(HBr)(Br2) [P-1] by r²SCAN+rVV10 -> energy separation between the two highest valence bands 0.00 eV
Na3Sm2DySe6 [C2/m] by r²SCAN+rVV10 -> energy separation between the two highest valence bands 0.00 eV
Zr₄ON₃F₅ [P2₁/c] by r²SCAN -> energy separation between the two highest valence bands 0.00 eV
Tl₃PbZn₂F₉ [P3̄m1] by r²SCAN -> energy separation between the two highest valence bands 0.43 eV
C₁₈H₁₆O₂ [P2₁/c] by r²SCAN+rVV10 -> energy separation between the two highest valence bands 0.00 eV
KAl(BH₄)₄ [Fddd] by r²SCAN -> energy separation between the two highest valence bands 0.00 eV
CsSrLaBr₆ [P3̄1c] by r²SCAN+rVV10 -> energy separation between the two highest valence bands 0.00 eV
CaB₂C₆ [Fmm2] by r²SCAN -> energy separation between the two highest valence bands 2.41 eV
HgTcO4Cl [C2/m] by r²SCAN+rVV10 -> energy separation between the two highest valence bands 0.08 eV
HoAlTeO₆ [P3̄1c] by r²SCAN -> energy separation between the two highest valence bands 0.00 eV
LuI₃ [R3̄] by r²SCAN+rVV10 -> energy separation between the two highest valence bands 0.00 eV
cubic BaTiO₃ [Pm3̄m] by r²SCAN -> energy separation between the two highest valence bands 0.00 eV
CsK₂GaBr₄ [Cmcm] by r²SCAN+rVV10 -> energy separation between the two highest valence bands 0.00 eV
LiScAs₂O₇ [C2] by r²SCAN -> energy separation between the two highest valence bands 0.15 eV
RaBe₂P₂ [I4/mmm] by r²SCAN -> energy separation between the two highest valence bands 0.00 eV
Mg₈ZnN₆ [P6₃/mcm] by r²SCAN -> energy separation between the two highest valence bands 0.00 eV
RbTa₃O₆(SeO₃)₂ [P3̄m1] by r²SCAN -> energy separation between the two highest valence bands 0.04 eV
CaGeTe₂ [R3̄m] by r²SCAN+rVV10 -> energy separation between the two highest valence bands 0.44 eV
CuAsO₂ [C2] by r²SCAN -> energy separation between the two highest valence bands 0.31 eV
CsZn2In2F7 [R32] by r²SCAN -> energy separation between the two highest valence bands 2.53 eV
K₃Ti(O₂)₂F₃ [Cmcm] by r²SCAN -> energy separation between the two highest valence bands 0.00 eV
K₅H₄Br [R3̄m] by r²SCAN+rVV10 -> energy separation between the two highest valence bands 0.00 eV
GaAlSb₂ [R3m] by r²SCAN+rVV10 -> energy separation between the two highest valence bands 0.00 eV
K₃La₂SmTe₆ [C2/m] by r²SCAN+rVV10 -> energy separation between the two highest valence bands 0.00 eV
Cs₂TiSe₄ [C2/m] by r²SCAN+rVV10 -> energy separation between the two highest valence bands 0.07 eV
RbPoS3 [P-1] by r²SCAN+rVV10 -> energy separation between the two highest valence bands 0.20 eV
Rb₂Ca(SeO₃)₂ [R3̄m] by r²SCAN -> energy separation between the two highest valence bands 0.16 eV
C₁₃H₁₂O₂ [P1̄] by r²SCAN+rVV10 -> energy separation between the two highest valence bands 0.24 eV
Cs₂Cd₂SnTe₄ [C2/m] by r²SCAN+rVV10 -> energy separation between the two highest valence bands 0.85 eV
Mg3HgS4 [Pmn21] by r²SCAN -> energy separation between the two highest valence bands 0.00 eV
C₁₂H₁₇BrO₂ [P1̄] by r²SCAN+rVV10 -> energy separation between the two highest valence bands 0.11 eV
KCO2N3 [P21/c] by r²SCAN -> energy separation between the two highest valence bands 0.00 eV